Computed values

With r2SCAN+U, we obtain for Ba₃Cr₂O₉W in P6₃/mmc a m_h* (ab plane) of 5.9 mₑ. Calculations on ScPd in Cmcm with r2SCAN yield a reflectance at 450 nm of 42 %, a reflectance at 550 nm of 51 %, a reflectance at 633 nm of 55 % and a reflectance at 650 nm of 56 %. With r2SCAN, we obtain for CaNbO₆Ta in P3̄1c an E_form of -3.16 eV per atom. Calculations on F₅Li₃Mn in P1̄ with r2SCAN+U yield a conduction-band density-of-states effective mass of 0.56 mₑ, a CB effective density of states at 300 K of 1.1e+19 cm⁻³, an energy difference from the first conduction band to the next with the same spin of 0.58 eV, an energy of the opposite-spin conduction band minimum above the CBM of 0.04 eV, a m_dh* of 15 mₑ and a hole effective density of states (Nv) at 300 K of 1.5e+21 cm⁻³.